First-principles data

GaAl5P2As4 (P3m1, trigonal), neutral missing aluminum atom (v_Al) (site 2 of 5), 48-atom cell | HSE06 (remark: doubtful: the moment doesn't fit the electron count, so bands are partly filled on this k-mesh) | calculated largest spacing between adjacent energy levels near the Fermi level 0.889 eV | calculated energy gap between occupied and unoccupied states 0.000 eV | net magnetic moment of the simulation cell (spin only) 1.5 Bohr magnetons | largest atomic spin magnetic moment 0.308 Bohr magnetons
BaPtO3 (P6_3mc, hexagonal) | r2SCAN | bulk modulus B 72 GPa